Task: estimate the r2SCAN meta-GGA result for an ordered alloy with W on 1 of 16 Cu sites in copper (space group Fm-3m) (Cu15W, no net charge, symmetry Im-3m, stretched along [110], other stresses zero).
Answer: true tensile stress (at 8.1% tensile strain) 4.52 GPa, true tensile stress (at 8.8% tensile strain) 4.20 GPa and true tensile stress (at 10% tensile strain) 3.24 GPa